Simulation summary

compound, symmetry, system, functional, volume [Å³ per atom]
AgCo, "P3m1, trigonal", -, MACE-MPA-0 (machine-learned potential), 14.8
BaCaHf2O6, "P4/mmm, tetragonal", under 3 GPa pressure, DFT-PBE, 14.1
Bi4S3Te3, "Cm, monoclinic", ε_biax = +2.4% in the (100) plane, PBE+D3(BJ), 29.8
BiSbSeTe2, "R3m, rhombohedral", -, PBE+D3(BJ), 30.7
NaPSeTe, "P3m1, trigonal", -, PET-OMAD-S+D3(BJ) (machine-learned potential), 29.4
InGa3Se2S2, "P3m1, trigonal", -, MACE-MPA-0+D3(BJ) (machine-learned potential), 24.7
HfTiVN3, "C2/c, monoclinic", -, DFT-PBE, 10.2
ZrTaF6, "Fm-3m, cubic", -, DFT (r2SCAN), 17.9
TiWRu2, "P4/mmm, tetragonal", ε_biax = -3% in the (001) plane, MACE-MPA-0 (machine-learned potential), 14.0
Ni3In2Sb2, "C2/m, monoclinic", ε_biax = -1.5% in the (001) plane, DFT (r2SCAN), 17.7
Sn3Si5, P3m1, -, DFT-PBE, 25.6
Ru2CoNi2Si10, R3m, at 12 GPa, DFT-PBEsol, 12.8